- conversion of surface-bound Al(CH3)3 and RhCl(PF3)2 into surface-bound Al(CH3)3Cl and Rh(PF3)2 on Rh(211): rev-vdW-DF2 (remark: this method puts whole depositions too far uphill; a bond is so stretched that an adsorbate may be little more than its pieces; a pose with a barely broken bond is lower) reaction energy relative to isolated adsorbed species, without coadsorbate interactions 0.71 eV
- OH-terminated amorphous SiO2 (4.1 OH nm⁻²), bis(cyclopentadienyl)dimethylhafnium adsorbed on a full inhibitor layer of bis(dimethylamino)dimethylsilane (bound by SiMe2(NMe2)2 + H* → SiC4H12N* + C2H7N; 2.1 per nm²), 1.45 nm² supercell: transition-state theory on rev-vdW-DF2//r2SCAN+rVV10 (remark: not checked against measurements; one patch of a glass that a learned potential made; the slab has a lower form; with estimated vibrations) Arrhenius activation energy of molecular desorption at 250 °C 0.68 eV, log10 of the molecular desorption rate constant in s⁻¹ at 150 °C 9.7, log10 of the molecular desorption rate constant in s⁻¹ at 250 °C 11.3, log10 of the molecular desorption rate constant in s⁻¹ at 350 °C 12.3
- amorphous SiOCN with 11% H (modelled as Si40O40N18C10H14), reaction Si-N + HF → Si-F + H-N of one molecule with one Si-N bond, at one 1.72 Å bond picked as typical, with the attacked Si bonded to 2 O and 2 N, and the leaving N to 3 Si at angles of 122° and 127° to the bond, in the product: r2SCAN+rVV10 (remark: the glass is a bond-switching model; the attacked bond doesn't fully break) net Bader charge of the silicon atom under attack 3.20 e, QTAIM charge of the leaving N atom -2.01 e, net atomic charge of the molecule's F from Bader analysis -0.86 e, Bader charge of the transferred hydrogen 0.48 e
- polar Pca2₁ phase of Hf0.5Zr0.5O2 with 6.25 cat.% La and compensating vacancies on 1.56% of O sites, (111) film, biaxial strain ε = +3%, one quasi-random cation arrangement in a Hf15Zr15La2O63 cell: r2SCAN+rVV10 mean Z* of La 4.26 e, mean Z* of Hf 5.24 e, mean Z* of Zr 5.28 e, mean Z* of O -2.64 e
- bare Ru(0001), reaction Ru(EtCp)(NC4H4) → Ru(EtCp)* + NC4H4* (Ru(EtCp)(NC4H4) = (ethylcyclopentadienyl)(pyrrolyl)ruthenium) at a full inhibitor layer of acetylacetone (enol) (bound by Hacac → C5H7O2* + ½ H2; 2.5 per nm²), 1.57 nm² cell: rev-vdW-DF2//r2SCAN+rVV10 (remark: not checked against measurements; the inhibitors move aside, over an unknown barrier) energy of the adsorbed products relative to the separated reactants 0.99 eV
- gas-phase protolysis Rh(Me-amd)(CO)2 + HCOOH → Rh(HCOO)(CO)2 + HMe-amd, HMe-amd: N,N'-dimethylacetamidine, Me-amd: N,N'-dimethylacetamidinate: ωB97M-V//ωB97X-D3(BJ) (remark: this method missed its lab check on transition metals' reaction enthalpies) heat of reaction ΔH at 298 K 10.3 kJ mol⁻¹, Gibbs free energy change for the reaction at 100 °C and 1 bar 8.6 kJ mol⁻¹, Gibbs free energy change for the reaction at 200 °C and 1 bar 7.1 kJ mol⁻¹, Gibbs free energy change for the reaction at 300 °C and 1 bar 5.5 kJ mol⁻¹, Gibbs free energy change for the reaction at 400 °C and 1 bar 3.6 kJ mol⁻¹
- amorphous SiBCN with 8% H (modelled as Si28B24N54C8H10), one Ne atom, at one cell's bottleneck, in a ring of 7 Si, 2 B and 9 N atoms, centred 1.73 Å from the nearest atom of the undisturbed glass, closest contact Ne to H 1.84 Å, at the transition state: r2SCAN+rVV10 (remark: the glass is a bond-switching model; the top is approximate, as no saddle converged) atoms-in-molecules (AIM) charge on neon -0.03 e, maximum host-atom displacement 0.17 Å, deformation energy of the glass 0.03 eV
- bare Mo(110) surface, Si atom (in ClH2Si; bonded to 2 H and Cl, and to 3 Mo of the surface) of the adsorbed product of the step SiH2Cl2 → SiH2Cl* + Cl*, at a coverage of 0.89/nm²: r2SCAN ΔSCF on r2SCAN+rVV10 geometries (remark: its lab check passed, but had no case like this; the product may have lower forms) EB(Si 2p3/2) (EF = 0, calibrated to one experimental line) 100.36 eV